With SOGGA, we obtain for the Li-Sr-Bi compound LiSrBi in P4/nmm, #129 an atomic volume of 28 Å^3/atom.
With r2SCAN+rVV10, we obtain for Pb<sub>2</sub>ZnO<sub>2</sub>Br<sub>2</sub> in C2/m, #12 an atomic volume of 21 Å^3/atom.
With SevenNet-0 (machine-learned potential), we obtain for Al<sub>3</sub>GaS<sub>4</sub>Te<sub>2</sub> in Cm, #8 an atomic volume of 26 Å^3/atom.
Calculations on Hf3TiC2Ge2 in P3m1 with r2SCAN+SOC yield an atomic volume of 15 Å^3/atom.